| Formula | System | Method | Remark | Result |
|---|---|---|---|---|
| a-SiO$_2$ (1.4 free OH nm⁻²) | etch step (*O)3SiF + HF(g) + H2O(g) → (*O)2SiF2 + *OH + H2O(g) (HF breaking the Si-O back bond, with H2O as the proton's relay), reacting Si: initial d(Si-F) = 1.58 Å, d(Si-O) = 1.63, 1.63, 1.65 Å, 1.65 Å bond broken, 1.45 nm² supercell | r2SCAN+rVV10 | one patch of a glass that a learned potential made; one site of one small amorphous model; other bonds change too; the surface is metastable, as it has a lower form | product Si-F bond length (new bond) 1.58 Å; product O-H bond length (new bond) 0.96 Å |
| amorphous oxide with a metal composition of In:Ga:Zn = 1:3:2 | O atom (bonded to 1 In and 3 Ga; to 1 In and 2 Ga without the defect; 3.40 Å from the defect) at an O vacancy (charge 0; the missing O was bonded to 3 Ga; nearest metals Ga at 1.6 Å, Ga at 2.5 Å, Zn at 2.6 Å, Ga at 2.6 Å and Ga at 3.3 Å) | r2SCAN meta-GGA | such values missed their lab check; a learned potential made the glass | C_Q (e²qQ/h) of ¹⁷O 2.19 MHz; electric field gradient asymmetry parameter 0.49 |